DFT results

HfO₂:Sc (Pca2₁, 6.25% cation-site substitution, 1.56% of O sites vacant for charge balance) (lattice-matched to the polar phase's (111) plane under -1% biaxial strain, own minimum-energy orientation, cation disorder from a single Hf₃₀Sc₂O₆₃ SQS) was studied in r²SCAN+rVV10, where its effective coordination number (ECN) of Sc equals 6.3, its mean interatomic distance from Sc to its bonded neighbors equals 2.128 Å, its effective coordination number (ECN) of Hf equals 6.7, its mean interatomic distance from Hf to its bonded neighbors equals 2.122 Å, its effective coordination number (ECN) of O equals 3.4 and its mean interatomic distance from O to its bonded neighbors equals 2.121 Å.